Computed values

Cu2HfTe3 (C2/m) by r²SCAN => 1D u$_{rms}$(Cu) at 298 K 0.118 Å, 1D u$_{rms}$(Hf) at 298 K 0.090 Å, 1D u$_{rms}$(Te) at 298 K 0.095 Å
TbCoSi$_3$ (I4mm) by r²SCAN => resistivity ρ$_a$ at T = 300 K 20 μΩ·cm, c-axis resistivity at 300 K 27 μΩ·cm
BaCa2In6O12 (P-6) by r²SCAN (remark: signs depend on the cell's orientation) => d11 coefficient -0.5 pC/N, d22 coefficient 2.0 pC/N
NbRhSn (F-43m), electrons by HSE06 + SOC => largest ratio of power factor to scattering time at 300 K 8.1 ×10¹⁰ W/(m K² s), largest ratio of power factor to scattering time at 600 K 22 ×10¹⁰ W/(m K² s), largest ratio of power factor to scattering time at 900 K 52 ×10¹⁰ W/(m K² s)